Simulation summary

HSE06-D3(BJ)//r2SCAN+rVV10 gives the reaction OH* + OctSH → C8H17S* + H2O (OctSH = 1-octanethiol) on a-Al2O3 with a surface OH coverage of 7.2 per nm² (2.22 nm² cell) (remark: not checked against measurements; one patch of a glass that a learned potential made; the slab has a lower form) a reaction energy before product desorption, relative to the separated reactants of -0.59 eV, a ΔE, separated reactants → separated products of -0.27 eV, a ΔE_rxn (separated reactants → separated products, surface annealed) of -0.40 eV and a desorption energy E_des of the gas-phase product of 0.32 eV. rev-vdW-DF2 gives the formation of ScI2* and I* from adsorbed ScI3 on (010)-oriented ScSi with Sc/Si surface termination (Miller indices for c < a < b) (remark: this method puts whole depositions too far uphill; the program warned about an electronic state) a ΔE of reaction with adsorbates at infinite separation of 0.47 eV. RPBE//r2SCAN+rVV10 gives the reaction GeH3* + H* → GeH2* + H2(g) (elimination from an adsorbed fragment; the group's H leaves with the other site's H) at two bonded surface atoms (Ge-GeH3 and Ge-H) on otherwise H-covered Si(110) (1.25 nm² cell) (remark: not checked against measurements) a reaction energy to the separated products at the best site found of 1.19 eV. optB88-vdW//rev-vdW-DF2 gives MoO2Cl* dissociation to MoO2* + Cl* at the (110) surface of molybdenum (remark: this method puts whole depositions too far uphill) a ΔE of reaction with adsorbates at infinite separation of -0.46 eV.